Task: estimate the PBEsol result for Sb-doped polar orthorhombic ZrO₂ (Pca2₁) with Sb on 6.25% of cation sites and charge-compensating vacancies on 1.56% of O sites (cell and ions relaxed to zero stress, single Zr₃₀Sb₂O₆₃ SQS cell, single-domain state, 1 along the long axis, 3 along P measured from the fluorite phase) (remark: not checked against measurements).
Answer: piezoelectric constant e33 -1.33 C/m², piezoelectric constant e31 -1.49 C/m², piezoelectric constant e32 -1.65 C/m², piezoelectric constant e15 -0.28 C/m² and piezoelectric constant e24 0.73 C/m²

Task: estimate the HSE06 result for Cu on Ta's site in B-Ta2O5 in C2/c (remark: less sure for a partly filled d or f shell; a charge may not be stable; the carriers may be the host's own; the host's gap is unsure; this method missed its lab check).
Answer: transition level above valence band (+4/+3) 0.41 eV and transition level below conduction band (+4/+3) 4.35 eV